Simulation summary

compound  case  method  remark  result
bare Cu(111)  reaction HfCp(NMe2)3 → C11H22HfN3* + H* (by C-H scission; HfCp(NMe2)3 = (cyclopentadienyl)tris(dimethylamido)hafnium) at a full inhibitor layer of octylphosphonic acid (bound by OctPO3H2 → PC8H18O3* + ½ H2; 5.4 per nm²), 1.48 nm² cell, gas at 10 Pa  transition-state theory on rev-vdW-DF2//r2SCAN+rVV10  not checked against measurements; a surface atom is drawn up, over an unknown barrier; from a constrained structure, not a true saddle; its electronic state is in doubt; with estimated vibrations  Arrhenius activation energy referenced to the adsorbed state at 250 °C 4.29 eV; log10(k/s⁻¹) from the adsorbed state at 250 °C -28.6; log10 of the reaction probability at 250 °C -43.9
silicon (100)-(2×1) surface in which every dimer carries one OH group and one hydrogen atom (OH always on the same side of the row)  reaction Ru(dmbd)(CO)3 → Ru(dmbd)(CO)2* + CO (Ru(dmbd)(CO)3 = tricarbonyl(2,3-dimethylbutadiene)ruthenium), 10 Pa gas pressure, 1.18 nm² cell  transition-state theory on optB88-vdW//r2SCAN+rVV10  not checked against measurements; with estimated vibrations  Arrhenius activation energy for desorption of the gaseous product at 250 °C 0.11 eV; base-10 logarithm of the product desorption rate constant in s⁻¹ at 250 °C 12.2
clean TiN(100)  reaction [C6H5O]* + MoCl5 → Cl* + [C6H5O]MoCl4 at a full inhibitor layer of phenol (bound by phenol → C6H5O* + ½ H2; 5.6 per nm²), 1.78 nm² supercell  rev-vdW-DF2//r2SCAN+rVV10  not checked against measurements; from a constrained structure, not a true saddle; its electronic state is in doubt; the adsorbed precursor is ionized, so this holds only at about one per cell  activation energy E<sub>a</sub> referenced to the adsorbed state 6.34 eV
bare Co(0001) slab  reaction HfCpCl3 → Hf(C5H5)Cl2* + Cl* (HfCpCl3 = trichloro(cyclopentadienyl)hafnium), 0.84 nm² supercell  RPBE//r2SCAN+rVV10  not checked against measurements  reaction energy before product desorption, relative to the separated reactants 0.11 eV
hydroxylated monoclinic ZrO2(-111), with 4.5 bridging OH per nm², carrying the product of O-H* + MoCp2H2 → O-MoH2(C5H5)* + CpH  reaction MoH2(C5H5)* + H2 → MoH3(C5H5)* + H* (with that H on an atom that held the fragment), 10 Pa gas pressure, 1.33 nm² cell  transition-state theory on rev-vdW-DF2//r2SCAN+rVV10  not checked against measurements; a higher saddle may lie on the way; an unconfirmed saddle; from a constrained structure, not a true saddle  Arrhenius activation energy referenced to the adsorbed state at 250 °C 0.66 eV; log10(k/s⁻¹) from the adsorbed state at 250 °C 4.8; log10 k<sub>r</sub> (reverse reaction, k<sub>r</sub> in s⁻¹) at 250 °C 4.2; log10 of the one-way (forward) rate per site in s⁻¹ at 250 °C, with no reverse reaction -3.4
monoclinic HfO<sub>2</sub>(-111) chlorinated to 2.3 Cl/nm² at terminal sites and 6.9 Cl/nm² at bridging sites  reaction Cl* + aniline → NHPh* + HCl, 10 Pa gas pressure, 1.31 nm² cell  transition-state theory on ωB97M-V//r2SCAN+rVV10  r2SCAN+rVV10 missed its lab check on sticking probabilities; a lower path may exist; includes the strain of a crowded layer; the saddle may be that of another motion  log10 of the net rate per site in s⁻¹ at 150 °C, ignoring competing reactions -12.1; log10 of the net rate per site in s⁻¹ at 250 °C, ignoring competing reactions -10.1; log10 of the net rate per site in s⁻¹ at 350 °C, ignoring competing reactions -8.7; log10 of the net rate per site in s⁻¹ at 450 °C, ignoring competing reactions -7.7
methylated amorphous SiO2 (a model of SiOCH), with 2.8 Si-CH3 and 1.4 OH per nm², carrying the product of O-H* + Mo(PhEt)2 → O-Mo(PhEt)(PhEt·H)*  reaction Mo(PhEt)(PhEt·H)* + H2 → MoH(PhEt)(PhEt·H)* + H* (with that H on an atom that held the fragment), 10 Pa gas pressure, 1.45 nm² cell  transition-state theory on HSE06-D3(BJ)//r2SCAN+rVV10  not checked against measurements; a lower path may exist; one patch of a glass that a learned potential made; the precursor's own reaction is doubtful; the slab may have a lower form; with estimated vibrations  log10(k/s⁻¹) from the adsorbed state at 250 °C -0.2
bare Ru(0001)  reaction Hf(NMe2)4 → Hf(NMe2)3* + NMe2* (Hf(NMe2)4 = tetrakis(dimethylamido)hafnium) at a full inhibitor layer of butylsilane (bound by SiH3(nBu) → SiC4H10* + H2; 6.3 per nm²), less one molecule per cell,, 1.57 nm² cell, gas at 10 Pa  transition-state theory on r2SCAN+rVV10  not checked against measurements; a surface atom is drawn up, over an unknown barrier; from a constrained structure, not a true saddle; the reference layer relaxed to a lower form; with estimated vibrations  log10 of the attempt frequency for reaction from the adsorbed state in s⁻¹ at 250 °C 8.6; log10(k/s⁻¹) from the adsorbed state at 250 °C -52.7
bare Mo(110)  reaction C4H9S* + H2 → BuSH + H* at a full inhibitor layer of butanethiol (bound by BuSH → C4H9S* + ½ H2; 5.9 per nm²), 1.54 nm² cell  r2SCAN+rVV10  -  lower bound on the imaginary frequency of the transition state 566 cm⁻¹; ΔZPE‡ relative to the separated reactants 0.05 eV
bare W(110) slab  HfCl4 adsorbed on a full inhibitor layer of (dimethylamino)dimethyl(3,3,3-trifluoropropyl)silane (bound by SiMe2(C2H4CF3)(NMe2) → SiC6H13NF3* + CH3*; 1.3 per nm²), less one molecule per cell,, 1.48 nm² supercell  r2SCAN+rVV10  not checked against measurements  molecular adsorption energy (negative if bound) -2.97 eV
model of the native oxide film on cobalt, wurtzite CoO(0001) with bridging OH at a surface density of 5.7 nm⁻²  bis(ethylbenzene)molybdenum adsorbed, 10 Pa gas pressure, 1.40 nm² cell  transition-state theory on HSE06-D3(BJ)//r2SCAN+rVV10  not checked against measurements  log₁₀ of the equilibrium fractional surface coverage of the undissociated molecule at 250 °C, reactions excluded -4.8
disordered RuO<sub>2</sub> on Ru(0001) with an OH density of 3.8 nm⁻² (ruthenium native-oxide model)  H2 adsorbed on a full inhibitor layer of acetylacetone (enol) (bound by Hacac + OH* → C5H7O2* + H2O; 2.5 per nm²), 1.57 nm² supercell  RPBE//r2SCAN+rVV10  r2SCAN+rVV10 missed its lab check on layers' densities and losses; its electronic state is in doubt; one patch of a glass that a learned potential made  molecular adsorption energy (negative if bound) 0.08 eV